compound; space group; functional; remark; formation energy [eV/atom]
As6Os7Ru2; R3, #146; HSE06; doubtful: it includes the strain energy of another functional's geometry; 0.25
Al2As5Ga2In; Cm, #8; PET-MAD-S 1.6 (machine-learned potential); -; -0.13